## KBr₂Cl [P2₁3]
r2SCAN meta-GGA results
formation energy: -1.12 eV/atom

## HfCr₂ [Fd3̄m]
DFT (PBE) results
formation energy: -0.10 eV/atom

## SrLaTaO₅ [C2]
r²SCAN+rVV10 results
formation energy: -3.50 eV/atom

## KMnGa₂O₅ [C2/m]
r²SCAN+U results
formation energy: -2.04 eV/atom

## Rb2Zn2O3 [C2/m]
r2SCAN meta-GGA results
formation energy: -1.50 eV/atom

## Li₄ZrTiO₆ [C2]
r2SCAN meta-GGA results
formation energy: -2.89 eV/atom

## PtGeTe [Pmn2₁]
r²SCAN+rVV10 results
formation energy: -0.46 eV/atom

## Mn₂RhO₆ [C2/m]
r²SCAN+U results
formation energy: -1.54 eV/atom

## AgMn3CrSe5 [R3m]
r2SCAN meta-GGA results
formation energy: -0.75 eV/atom

## Hf₃Ir [Pm3̄n]
DFT (PBE) results
formation energy: -0.42 eV/atom

## TmMoO₄Cl [C2/m]
r2SCAN meta-GGA results
formation energy: -2.75 eV/atom

## CsSm₂CuSe₄ [Cmcm]
r2SCAN meta-GGA results
formation energy: -1.76 eV/atom

## Li2Ga5 [P4/mmm]
r2SCAN meta-GGA results
formation energy: -0.11 eV/atom

## NaRa₂IO₆ [Fm3̄m]
r2SCAN meta-GGA results
formation energy: -1.94 eV/atom

## Y₄Mg₂RuSi₃ [Immm], treated as non-magnetic
r2SCAN meta-GGA results
formation energy: -0.59 eV/atom

## 1T-Li₂MnO₂
r2SCAN meta-GGA results
formation energy: -1.93 eV/atom